First-principles data

We ran MACE-MPA-0 (machine-learned potential) on NbW3 (#123) and found that its lowest optical phonon at the zone centre (negative if imaginary) is 123.7 cm⁻¹.
We ran LDA on SrRhO6I (#149) and found that its mean electronic relative permittivity is 5.157, its long-wavelength refractive index (mean over directions) is 2.271 and its birefringence (extraordinary less ordinary index) is -0.644.
When BaAu2Ga (#166) (in the unit cell of BaCu2Ga) is calculated with HSE06, the theoretical band gap is 0.00 eV.
When Hg2Mg2S3Se (#25) (in the unit cell of Cd2Mg2S3Se) is calculated with GW (G0W0 from r2SCAN), the theoretical smallest direct gap is 1.961 eV.
When Sc3Sn (#194) is calculated with SCAN, the theoretical band gap is 0.00 eV.
When Ir2NiAu2 (#166) is calculated with r²SCAN, the net moment is 0.15 μB/atom.
When CoNi4Al5 (#123) is calculated with PBEsol (remark: without LO-TO splitting), the top optical phonon is 379 cm-1.
When In3AlP2As2 (#156) (under uniaxial strain of -4.5% in the [1-100] direction) is calculated with HSE06 (remark: without LO-TO splitting), the top optical phonon is 393 cm-1.
When CsRbCa2As2 (#99) is calculated with MS0, the hole mass (harmonic mean over directions) is 1.077 m_e.
When LiMgPdSn-type CrFeCoGa is calculated with r²SCAN (remark: doubtful: the cells may be in different spin or electronic states, so their differences needn't come from the stated change; without LO-TO splitting), the top optical phonon is 287 cm-1.
When Pb3Hg3S4Se2 (#156) is calculated with r²SCAN (remark: without LO-TO splitting), the top optical phonon is 267 cm-1.
We ran SevenNet-l3i5 (machine-learned potential) on CsRb3Te2 (P-4m2) and found that its elastic constant C44 is 4.33 GPa, its Poisson's ratio (Hill average) is 0.315, its longitudinal speed of sound in a polycrystal is 2.313 km/s, its transverse speed of sound in a polycrystal is 1.204 km/s and its elastic Debye temperature is 105.5 K.
When CdMgS2 (Pmn21) (+2.4% uniaxial strain along [001]) is calculated with optB88-vdW, the energy relative to the unstrained cell is 1.172 meV/atom and the uniaxial stress, positive in tension is 0.715 GPa.
When Ba3Hf2S7 (#139) is calculated with PET-OMat-S (machine-learned potential), the elastic constant C44 is 25.62 GPa, the Poisson's ratio (Hill average) is 0.275, the longitudinal speed of sound in a polycrystal is 4.541 km/s, the transverse speed of sound in a polycrystal is 2.529 km/s and the elastic Debye temperature is 280.4 K.
When TaNb2HfN4 (#25) is calculated with PBEsol, the volume is 10.9 Å³/atom.
We ran r2SCAN+D3(BJ) on ZnAsSe2S (#2) and found that its density is 4.844 g/cm³, its mean distance to the nearest neighbour is 2.301 Å, its lattice constant a is 6.233 Å, its lattice constant b is 6.299 Å, its lattice constant c is 7.538 Å and its mean distance from the As site to its 4 nearest neighbours is 2.300 Å.
We ran PBEsol on CaRuCdH6 (#8) (remark: without LO-TO splitting) and found that its top optical phonon is 1886 cm-1.
We ran evGW0@r2SCAN on KNaTiF6 (#149) (+3% biaxial strain in (10-10), no Poisson relaxation) and found that its theoretical smallest direct gap is 11.11 eV.
When Hf2WIn (P4/mmm) is calculated with HSE06, the lowest optical phonon at the zone centre (negative if imaginary) is 93.06 cm⁻¹.
When LaZnAl (#44) (-2% equibiaxial strain in (001)) is calculated with PBEsol, the volume is 21.7 Å³/atom.
When Sb2Te5 (#43) is calculated with r²SCAN, the mean electron mass is 0.50 m_e.
When ZrWS4 (#10) is calculated with rVV10, the volume is 20.4 Å³/atom.
When AgScSnS4 (Imma) is calculated with HSE06, the theoretical band gap is 0.91 eV.
When Lu4CNO2 (#139) is calculated with r²SCAN, the energy of formation is -2.33 eV/atom.